DFT results

diamond-structure Si (Fd-3m) in which Sb replaces 1.85% of the atoms (N_Sb = 9.2×10²⁰ cm⁻³) (regularly spaced neutral dopants, constrained to the pristine r2SCAN cell, no SO coupling) was studied in DFT-r2SCAN (remark: not checked against measurements), where its ratio of doped to pristine band group velocity at the Fermi level, with supercell folding corrected for equals 1, its band-unfolding weight on the Fermi surface equals 98 %, its relative Sb weight in the band's Fermi-surface states equals 5.2 % and its projection of the pristine host band onto the atom the dopant replaces, at the Fermi surface equals 1.9 %.
Within LC-ωPBE-D3(BJ)/SMD//B3LYP-D4, the reaction of Ge(OH)$_{3}$(NHGe(OH)$_{3}$) with H$_{2}$O in water to yield Ge(OH)$_{3}$(NH$_{2}$) and Ge(OH)$_{4}$ (1 M undissociated species in pure water, implicit solvent only) (remark: checked against only a few measurements) is found to have a ΔG at 25 °C of -19.3 kJ mol⁻¹.
Within optB88-vdW//r²SCAN+rVV10, the reaction Mo(NMe2)4 → Mo(NMe2)3* + NMe2* (Mo(NMe2)4 = tetrakis(dimethylamido)molybdenum) on Cu (111), bare (0.88 nm² surface unit cell) (remark: r2SCAN+rVV10 missed its lab check on barriers; crowded by its periodic images; the saddle may be that of another motion) is found to have a transition-state energy relative to the adsorbed state of 0.55 eV and an energy of the transition state with respect to the separated reactants of -0.86 eV.
Mg on Ge's site in zinc-blende GeSi (F-43m) was studied in DFT-HSE06 (remark: a charge may not be stable), where its (0/−1) thermodynamic transition level above the valence band edge equals 0.45 eV, its (0/−1) thermodynamic transition level below the conduction band edge equals 0.64 eV, its (−1/−2) thermodynamic transition level above the valence band edge equals 0.66 eV and its (−1/−2) thermodynamic transition level below the conduction band edge equals 0.43 eV.
A Zn atom (neighbours O at 1.93, 1.95, 2.03 and 2.05 Å; nearest metal Zn at 2.55 Å; 1.83 Å from the defect) at an O vacancy (charge +2; the missing O was bonded to 2 In and 2 Zn; nearest metals Zn at 1.8 Å, Zn at 2.4 Å, In at 2.6 Å, Zn at 2.6 Å and In at 2.7 Å) in amorphous In-Zn oxide (In:Zn = 1:3) was studied in DFT-r2SCAN (remark: not checked against measurements; a learned potential made the glass; without the cell's charged background, about 0.2 eV higher per unit of positive charge; with the core hole its sign may differ), where its initial-state zinc 1s core-electron binding energy minus its mean value in the film without defects equals 0.63 eV and its initial-state ΔBE(Zn 1s) vs. the same atom without the defect equals 0.61 eV.
Within RPBE//rev-vdW-DF2, C atom adsorbed on Ru(0001) at a N precoverage of 3.9 nm⁻² (1.02 nm² surface supercell) (remark: the same calculation in rev-vdW-DF2 missed its lab check on clean surfaces; the layer rearranges into a higher form than its reference, and a lower one may exist; the search may have missed a lower arrangement of the layer) is found to have an energy of formation from CH$_{4}$(g) and H$_{2}$(g) of 2.33 eV and an adsorption energy difference from the bare surface (positive if weaker) of 0.87 eV.
Within transition-state theory on r²SCAN+rVV10, the reaction Si-O + NH3 → Si-NH2 + H-O of one molecule with one Si-O bond in borophosphosilicate glass (Si$_{28}$B$_{6}$P$_{4}$O$_{75}$, B:P:Si = 3:2:14) (one site selected for low TS energy, d(Si–O) = 1.63 Å, ∠Si–O–P = 151°, attacked Si with 4 O neighbors, leaving O with 1 P and 1 Si) (remark: not checked against measurements; the glass is a bond-switching model; rough, as the saddle's unstable mode wasn't resolved; no tunnelling or back reaction) is found to have a lg A at 25 °C (prefactor A in s⁻¹, incl. ZPVE contribution) of 13.1, a log₁₀ of the elementary-step rate constant in s⁻¹ once the molecule has reached the bond, at 400 °C of 8.1, a log10 of the rate in s⁻¹, normalized per bond, at the equilibrium gas loading for 1 bar and 400 °C of 3.2, a lg A at 400 °C (prefactor A in s⁻¹, incl. ZPVE contribution) of 12.9, a log₁₀ of the elementary-step rate constant in s⁻¹ once the molecule has reached the bond, at 900 °C of 10.1 and a log10 of the rate in s⁻¹, normalized per bond, at the equilibrium gas loading for 1 bar and 900 °C of 4.0.
Within r²SCAN+rVV10, an isolated W adatom on W(110) with 0.25 ML of Ge substituted into the surface layer (remark: the added element's arrangement is assumed) is found to have a minimum adatom–W distance at the TS of the lowest-barrier hop of 2.33 Å, a h$_{TS}$ of the easiest hop (zero at the clean surface's outermost atom) of 1.39 Å, a Bader charge at the transition state for the most favourable hop of -0.03 e and a size of the adatom's Hirshfeld spin moment at the activated state of the easiest hop of 0.00 μ_B.
(Gd, Nb) co-doped monoclinic ZrO$_{2}$ (P21/c) with 6.25% Gd and 6.25% Nb on the cation sites (fully relaxed, single Zr$_{28}$Gd$_{2}$Nb$_{2}$O$_{64}$ SQS) was studied in r²SCAN+rVV10 (remark: not checked against measurements), where its Hill-averaged bulk modulus equals 157 GPa and its Hill-averaged shear modulus equals 89 GPa.
Within ωB97M-V//ωB97X-D3(BJ), dissociative electron attachment to gas-phase BiOCl yielding Cl⁻ and BiO (remark: not checked against measurements) is found to have a thermodynamic threshold (T = 0 K) of -0.72 eV.
Tetrakis(dimethylamido)hafnium adsorbed on a full inhibitor layer of aniline (bound by aniline + OH* → C6H6N* + H2O; 4.2 per nm²) on a-HfO$_{2}$ with an OH site density of 6.7 sites/nm² (1.19 nm² supercell, gas pressure 10 Pa) was studied in transition-state theory on rev-vdW-DF2//r²SCAN+rVV10 (remark: not checked against measurements; one patch of a glass that a learned potential made; with estimated vibrations), where its log10(equilibrium coverage) of the molecularly adsorbed species at 250 °C, as a fraction of sites and with reactions neglected equals -10.0.
an ordinary carbon-carbon bond near the boundary between SiO$_{2}$ and the polar faces of the 4H polytype of SiC (model 4) (1.1 Å into the 4H-SiC from interface 1, the Si face, (0001), of 4H-SiC against SiO2, at a site bonded to 1 C + 3 Si) was studied in DFT-HSE06 (remark: one site in one model), where its net magnetic moment (spin only) in charge state 0 equals 0.00 μ_B and its minimum carbon–carbon separation across the vacancy in the 0 charge state equals 1.64 Å.